Within r2SCAN, Zr5Ta in Cm is found to have a colour CIELAB (L*) of 79, a colour CIELAB (a*) of 1, a colour CIELAB (b*) of 1 and a colour CIELAB (C*) of 2.

Within r2SCAN, Y₃Cu₂Sn₄ in C2/m is found to have a colour CIELAB (L*) of 76, a colour CIELAB (a*) of -1, a colour CIELAB (b*) of 3 and a colour CIELAB (C*) of 3.